DFT results

crystal, symmetry, case, functional, result, lab value
BaLa2Te4, I-42d, -, r²SCAN+rVV10, D_calc 6.40 g/cm^3; energy above the lowest-energy combination of other phases -9 meV atom⁻¹; cohesive energy 4.92 eV/atom, -
hexagonal WSi2, P6222, no spin, r²SCAN+rVV10, D_calc 10.01 g/cm^3; cohesive energy 6.26 eV/atom, "WSi2 (CrSi2 type (C40), P6222): density = 10.12 g/cm³ (X-ray density)"
V-phase Sc2AlSi2, -, spin-paired calculation, r²SCAN+rVV10, D_calc 3.33 g/cm^3; cohesive energy 5.12 eV/atom; Fermi-level density of states 0.314 per eV per atom, -
Pt15B16As, "Cm, No. 8", spin-paired calculation, r2SCAN, D_calc 13.87 g/cm^3; cohesive energy 5.97 eV/atom; Fermi-level density of states 0.184 per eV per atom, -
Mg15BeNb32O96, C2, -, r2SCAN, D_calc 4.97 g/cm^3; energy above the lowest-energy combination of other phases 9 meV atom⁻¹; cohesive energy 6.51 eV/atom, -
Hf2ZrFe9, R-3m, -, r2SCAN, D_calc 9.37 g/cm^3; energy above the lowest-energy combination of other phases 25 meV atom⁻¹; cohesive energy 5.19 eV/atom; Fermi-level density of states 0.39 per eV per atom, -
Sc3SiTe2, "P-3m1, No. 164", -, r²SCAN+rVV10, D_calc 4.88 g/cm^3; energy above the lowest-energy combination of other phases 41 meV atom⁻¹; cohesive energy 4.92 eV/atom; Fermi-level density of states 0.39 per eV per atom, -
ordered CoGa0.5Al0.5, "P4/mmm, No. 123", -, r2SCAN, D_calc 7.75 g/cm^3; energy above the lowest-energy combination of other phases -1 meV atom⁻¹; cohesive energy 4.34 eV/atom; Fermi-level density of states 0.29 per eV per atom, -
Ti18Nb12B36N, Amm2, no spin, r2SCAN, D_calc 5.73 g/cm^3; cohesive energy 6.71 eV/atom; Fermi-level density of states 0.25 per eV per atom, -
SrO2, Pnma, -, r²SCAN+rVV10, D_calc 4.46 g/cm^3; energy above the lowest-energy combination of other phases 28 meV atom⁻¹; cohesive energy 4.69 eV/atom, SrO2 (I4/mmm): density = 4.78 g/cm³
Zn26AlS27, "F-43m, No. 216", -, r²SCANh, D_calc 4.03 g/cm^3; energy above the lowest-energy combination of other phases 34 meV atom⁻¹, -
Rb3CuSe2, "R-3c, No. 167", -, r²SCAN+rVV10, D_calc 3.56 g/cm^3; energy above the lowest-energy combination of other phases -4 meV atom⁻¹; cohesive energy 3.04 eV/atom, -